Calculated properties

Compound, Space group, Case, Method, Result
diamond cubic Si, No. 227, "O–N defect pair (O_{i}–N_{i}), charge +1, Cs symmetry, local vibrational mode: the 5th highest of 6, mostly of atoms other than the defect's N and O", r2SCAN meta-GGA, "share of the mode's kinetic energy (on a Si 1.74 Å from the defect's N) 0.26; share of the mode's kinetic energy (on a Si 1.72 Å from the defect's N) 0.17; share of the mode's kinetic energy (on a nearby Si, the highest in share of 4 such) 0.13; share of the mode's kinetic energy (on a nearby Si, the 2nd highest in share of 4 such) 0.13; share of the mode's kinetic energy (on a nearby Si, the 3rd highest in share of 4 such) 0.09; share of the mode's kinetic energy (on a nearby Si, the 4th highest in share of 4 such) 0.08"
4H-SiC, No. 186, "C–Sc defect pair (C_{i}–Sc_{Si}), 4H polytype, charge -2, Cs symmetry, local vibrational mode: the highest of 3, mainly a stretch of C-C", r2SCAN meta-GGA, share of the mode's kinetic energy (on a C 1.38 Å from the defect's C) 0.49; share of the mode's kinetic energy (on the defect's C) 0.48; angle of the motion from the c axis (for the defect's C) 80 degrees